DFT results

Mg7Sc14Zr2Te28Se4 (Cmm2)
functional: HSE
calculated band gap: 0.77 eV

Sc3InO6 (R3)
functional: r²SCAN
shear modulus: 82 GPa
Young's modulus: 214 GPa

Cu2Au9Be (Cmcm)
functional: r²SCAN
density: 16.63 g/cm³
energy above competing phases: 38 meV/atom
cohesive energy: 3.55 eV/atom
states at Fermi level: 0.26 per eV per atom

GaB4As5 (I-4)
functional: r²SCAN
net moment: 0.00 μB/atom

pyrite-type nickel diarsenide (Pa-3)
functional: LDA
energy of formation: -0.31 eV/atom

CsGaTiO4 (Pna21)
functional: HSE
calculated least direct gap: 5.96 eV
density: 3.89 g/cm³

Ni2IrPt2 (P2/m)
functional: r²SCAN
energy of formation: -0.07 eV/atom

Ni8In3GaN2(001) slab (P21/m)
functional: r²SCAN
adsorption energy of whole CO2 in r2SCAN: -0.15 eV

CrTa16Mo7O48 (P-1), element: Mo
functional: PBEsol+U+V
mean U by linear response: 4.95 eV
mean V to the ligands by linear response: 1.17 eV
d share of the valence-band top by PBEsol+U+V: 79 %

La2Co5Ga2(11-26) slab (R-3m)
functional: r²SCAN
surface energy: 1.28 J/m2

CdZn2BeS4 (I-42m)
functional: r2SCAN+rVV10
energy of formation: -0.98 eV/atom

BaYCuSe3 (Pnma)
functional: r²SCAN
volume: 26.9 Å³/atom